Task: estimate the derived from HSE06, and from the study of self-trapping (r²SCAN, with the carrier's self-interaction removed) result for lithium azide (C2/m).
Answer: computed band gap Eg less the depth of the STH state 3.13 eV

Task: estimate the derived from HSE06, and from the study of self-trapping (r²SCAN+rVV10, with the carrier's self-interaction removed) result for zinc selenate (Pnma).
Answer: computed band gap Eg less the depth of the STH state 2.68 eV

Task: estimate the derived from HSE06, and from the study of self-trapping (r²SCAN+rVV10, with the carrier's self-interaction removed) result for potassium tetrachlorostannate(II) (Cc).
Answer: computed band gap Eg less the depth of the STH state 2.11 eV

Task: estimate the derived from HSE06, and from the study of self-trapping (r²SCAN, with the carrier's self-interaction removed) result for ZrTe3O8 (Ia-3).
Answer: computed band gap Eg less the depth of the STH state 2.93 eV

Task: estimate the derived from HSE06, and from the study of self-trapping (r²SCAN+rVV10, with the carrier's self-interaction removed) result for Rb2GeCl4 (P21212).
Answer: computed band gap Eg less the depth of the STH state 1.87 eV

Q: What does derived from HSE06, and from the study of self-trapping (r²SCAN, with the carrier's self-interaction removed) give for sodium tellurate (Pbcn)?
A: The computed band gap Eg less the depth of the STH state is 1.06 eV.

Q: What does derived from HSE06, and from the study of self-trapping (r²SCAN, with the carrier's self-interaction removed) give for Sr₃MgGe₅O₁₄ (P321)?
A: The computed band gap Eg less the depth of the STH state is 2.34 eV.

Q: What does derived from HSE06, and from the study of self-trapping (r²SCAN, with the carrier's self-interaction removed) give for Sr₁₀(O₂)(PO₄)₆ (P3̄)?
A: The computed band gap Eg less the depth of the STH state is 1.52 eV.